{"compound": "B4NAs3", "space_group": "#160", "method": "PBEsol", "average volume per atom [Å³ per atom]": 11.9}
{"compound": "Ga2AlP2As", "space_group": "P3m1", "method": "PBEsol", "a-axis lattice constant [angstrom]": 3.902, "c-axis length [angstrom]": 9.566, "theoretical density [g/cc]": 3.993, "mean nearest-neighbour distance [angstrom]": 2.373, "shortest As nearest-neighbour distance [angstrom]": 2.416, "distance from As to its farthest first-shell neighbor [angstrom]": 2.448}
{"compound": "TaVN2", "space_group": "#156", "method": "PET-OMat-S (machine-learned potential)", "remark": "doubtful: it relaxed to a cell whose proportions differ from the given one's by over 8%; without LO-TO splitting", "highest-frequency Γ mode without LO–TO splitting [cm⁻¹]": 548}
{"compound": "Ti2PtNiSi2", "space_group": "#11", "method": "MACE-MPA-0 (machine-learned potential)", "lowest optical-branch frequency at the BZ center (negative for an imaginary mode) [cm⁻¹]": 96.66}
{"compound": "CaBaSn2O6", "space_group": "#123", "method": "r2SCAN", "theoretical density [g/cc]": 6.252, "mean nearest-neighbour distance [angstrom]": 2.194, "a-axis lattice constant [angstrom]": 4.080, "c-axis length [angstrom]": 8.152, "⟨d_NN⟩ (Ba site, 12-fold coordination) [angstrom]": 2.926}
{"compound": "SrNbO3", "space_group": "P4/mbm", "method": "PBE", "calculated E_gap [eV]": 0.00}
{"compound": "CoAg2Cu5", "space_group": "P3m1", "system": "-2.25% uniaxial strain along [1-100]", "method": "PBE", "a-axis lattice constant [angstrom]": 2.642, "c-axis length [angstrom]": 17.43, "theoretical density [g/cc]": 9.176, "mean nearest-neighbour distance [angstrom]": 2.568, "shortest Co nearest-neighbour distance [angstrom]": 2.532, "distance from Co to its farthest first-shell neighbor [angstrom]": 2.789}
{"compound": "BaCuMnF7", "space_group": "C2/c", "method": "r2SCAN", "net magnetization [Bohr magnetons per atom]": 0.00}